Computed values

| Formula | Space group | System | Functional | Remark | Result | lab value |
|---|---|---|---|---|---|---|
| Ba8ZnGa2 intermetallic | C2/m, monoclinic | (110) face, 11.0 Å thick | r2SCAN+D4 | - | E_surf 0.47 J/m^2 | - |
| Mo2VSe2Te4 | P3m1, trigonal | Bi incorporated on the Se sublattice (site 1 of 2), site fraction 1/8 | DFT-r2SCAN | doubtful: the moment doesn't fit the electron count, so bands are partly filled on this k-mesh | total magnetic moment per cell 5.999 Bohr magnetons; largest on-site spin moment 1.599 Bohr magnetons | - |
| MgAg2Cu | I4/mmm | (100) surface, 10.0 Å film | PET-MAD-S 1.6 (machine-learned potential) | - | E_surf 1.13 J/m^2 | - |
| CaLa2ThN4 | I4/mmm | (100) surface, 5.1 Å film | DFT-r2SCAN | - | E_surf 0.62 J/m^2 | - |
| KNaMg2Bi2 intermetallic | P4mm, tetragonal | Ge incorporated on the Bi sublattice (site 1 of 2), site fraction 1/8 | DSH | - | computed HOMO-LUMO energy gap ΔE_HL 0.000 eV; largest on-site spin moment 0.184 Bohr magnetons | - |
| MgRuCoSi (magnesium ruthenium cobalt silicide) | F-43m, cubic | neutral Co-on-Ru antisite defect, 32 atoms per supercell | DFT-r2SCAN | - | average DOS within approximately ±0.4 eV of the Fermi level 0.451 states/eV per atom | - |
| MgPb2SnSe4 (magnesium lead tin selenide) | P-1, triclinic | neutral Se monovacancy (next to 1 Mg, 3 Pb and 2 Sn), 32 atoms per supercell | HLE16 | - | computed maximum gap around the Fermi energy 0.780 eV; computed HOMO-LUMO energy gap ΔE_HL 0.780 eV | - |
| TaMo3Se6Te2 | Cm | neutral Te vacancy (next to 1 Mo and 2 Ta), 24-atom cell | r2SCAN+rVV10 | doubtful: the average over energy may be far from the value at the Fermi level itself, and can even change the other way | average DOS within approximately ±0.4 eV of the Fermi level 0.173 states/eV per atom | - |
| Cu3AsTe4 | Pmn2_1, orthorhombic | - | DFT-r2SCAN | - | average DOS within approximately ±0.4 eV of the Fermi level 0.399 states/eV per atom | - |
| YCo4Sn6 intermetallic | I-42m, tetragonal | (001) face, 4.6 Å thick | DFT (LDA) | - | computed band gap 0.00 eV | - |
| SrPd2In intermetallic | R-3m, rhombohedral | (11-20) face, 11.5 Å thick | HSE12s+SOC | - | computed band gap 0.00 eV | - |
| cubic BaSnO3 | Pm-3m | S substituting for O, 16.7% S | DD-r2SCANH | - | computed maximum gap around the Fermi energy 2.107 eV; computed HOMO-LUMO energy gap ΔE_HL 2.107 eV | BaSnO3 (cubic perovskite, Pm-3m): band gap 2.99 eV (single crystal, 298 K, indirect, melt-grown, undoped, optical absorption) |
| Ag2Cu7 | P-31m | neutral Ag vacancy, 27-atom cell, Ag-rich | PET-OMAD-S (machine-learned potential) | - | formation energy E_f 0.64 eV | - |
| SnGeTeS3 | P1, triclinic | - | DFT-PBEsol | - | ρ 4.079 g/cc; mean nearest-neighbour distance 2.327 angstrom; unit-cell parameter a 5.712 angstrom; unit-cell edge length b 6.012 angstrom; unit cell dimension c 6.273 angstrom; mean bond length at the S site for 2-fold coordination 2.338 angstrom | - |
| MgPb2SnS4 (magnesium lead tin sulfide) | P-1, triclinic | neutral Pb monovacancy, 32 atoms per supercell | DD-r2SCANH | - | computed maximum gap around the Fermi energy 0.994 eV; computed HOMO-LUMO energy gap ΔE_HL 0.994 eV | - |
| UVC2 (uranium vanadium carbide) | Pnma, orthorhombic | neutral U monovacancy, 32 atoms per supercell | DFT-HSE06 | doubtful: the average over energy may be far from the value at the Fermi level itself, and can even change the other way | average DOS within approximately ±0.4 eV of the Fermi level 0.491 states/eV per atom | - |
| BaSbSe2F | P2_1/c, monoclinic | - | PBEsol+D3(BJ) | doubtful: it includes the strain energy of another functional's geometry | ΔE_f -1.72 eV per atom | - |
| AgCo4MnSe8 (silver cobalt manganese selenide) | F-43m, cubic | - | DFT-r2SCAN | - | unit-cell parameter a 10.20 angstrom; ρ 6.452 g/cc; mean nearest-neighbour distance 2.401 angstrom; mean bond length at the Se site for 4-fold coordination 2.420 angstrom | - |
| Mg3TiNi4 | P4/mmm | (110) surface, 4.2 Å film | PET-OMat-S (machine-learned potential) | - | E_surf 1.22 J/m^2 | - |
| Pd8AuIn2 intermetallic | Immm, orthorhombic | (001) face, 12.0 Å thick | DFT-r2SCAN | - | mean nearest-neighbour distance 2.699 angstrom; film thickness (nucleus to nucleus) 10.71 angstrom; min. internuclear distance 2.652 angstrom | - |
| C2Sn5Pb | Pmm2 | - | DFT-r2SCAN | doubtful: the cell and its end members may not have kept one structure | energy of mixing ΔE_mix (reference states: CPb3 and CSn3, both in space group Pmmn) 26.81 meV per atom | - |
| GaSn2Bi | I-42d | - | MACE-MPA-0 (machine-learned potential) | - | atomic volume 34.1 Å^3/atom | - |
| Zr2ZnN (zirconium zinc nitride) | R-3m, rhombohedral | - | DFT-PBEsol | - | average DOS within approximately ±0.2 eV of the Fermi level 0.587 states/eV per atom; Fermi-surface average of v_F 3.400 10⁵ m/s; isotropic shear modulus μ (Hill approximation) 59.09 GPa; Young's modulus (Voigt–Reuss–Hill average) 154.7 GPa; elastic tensor component C11 268.1 GPa; elastic tensor component C12 66.06 GPa | - |
| ZnSnGe2O7 | C2 | Al substituting for Sn, 1 in 4 | HISS | - | computed maximum gap around the Fermi energy 4.389 eV; computed HOMO-LUMO energy gap ΔE_HL 0.534 eV; total magnetic moment per cell 1 Bohr magnetons; largest on-site spin moment 0.260 Bohr magnetons | - |
| YPd2Si2 (yttrium palladium silicide) | - | thin (100)-oriented layer, thickness ≈ 8 Å, Au substituted for the outermost Pd | DFT-PBEsol | doubtful | average DOS within approximately ±0.2 eV of the Fermi level 0.500 states/eV per atom | - |
| PdGeTe | P2_13, cubic | neutral Pd-on-Te antisite defect, 24-atom cell, chemical potentials of the pure elements | DFT-r2SCAN | - | formation energy E_f 1.40 eV | - |
| RbMnVBr6 (rubidium manganese vanadium bromide) | P312, trigonal | (11-20) face, 10.0 Å thick | PET-OMat-S (machine-learned potential) | - | E_surf 0.09 J/m^2 | - |
| Ag8Cu | - | (100) film, about 9 Å thick ({731} on the underlying cubic axes), with Au for the outermost Ag | BEEF-vdW | - | work function Φ 4.71 eV | - |
| ScNi2Cu4 | I4/mmm | - | PET-OMat-S (machine-learned potential) | - | atomic volume 12.9 Å^3/atom | - |
| Hf5Ti5Ge6 | Amm2 | neutral Hf vacancy (next to 5 Ge, 6 Hf and 4 Ti), 32-atom cell, from the pure elements | SevenNet-l3i5 (machine-learned potential) | - | formation energy E_f 2.20 eV | - |
| tetragonal WO3 | P4/ncc, tetragonal | Pt incorporated on the W sublattice, site fraction 1/8 | AK13 | - | total magnetic moment per cell 2 Bohr magnetons; largest on-site spin moment 0.706 Bohr magnetons | - |
| Cd3Se2Te(010) surface | Imm2, orthorhombic | 19.8 Å thick | HISS | - | computed band gap 1.92 eV | - |